Computed values

Ru2 Ta1 Ti1 [No. 123], (1 1 0) slab, 8.8 Å film
functional: DFT (PBE)
surface energy: 2.23 J/m²

Ge3 N8 Si3 [No. 6], Sn_Si (site 2 of 3), 1 in 6
functional: HSE06@PBE
theoretical widest gap near the Fermi level: 4.280 eV
theoretical gap between filled and empty levels: 4.280 eV